Simulation summary

Compound & Space group & System & Theory & Cell volume per atom [Å^3/atom] \\
\hline
MgSc2In3 & P2/m & - & HISS & 22 \\
Ge$_3$MoSiW & Cm, monoclinic & -0.5% uniaxial deformation along [100] & DFT-HSE06 & 14 \\
Bi$_2$SSb$_2$SeTe$_4$ & Cm, monoclinic & - & PBEsol+D3(BJ) & 29 \\
AgAuGe$_2$S$_4$Se$_2$ & Cm, monoclinic & - & BEEF-vdW & 27 \\